First-principles data

According to LAK on r2SCAN geometries, an In atom (bonded to 6 O; 2.77 Å from the defect) at interstitial H (charge +1; as a hydroxyl; nearest metals Ga at 2.3 Å, Ga at 2.7 Å, In at 2.8 Å, Zn at 2.9 Å and In at 3.0 Å) in amorphous phase of InGaZnO₄ (3 K/ps quench) (remark: such values missed their lab check, which had only other elements; a learned potential made the glass; includes a lasting rearrangement of the glass) has a quadrupole coupling C_Q of ¹¹⁵In of -191 MHz.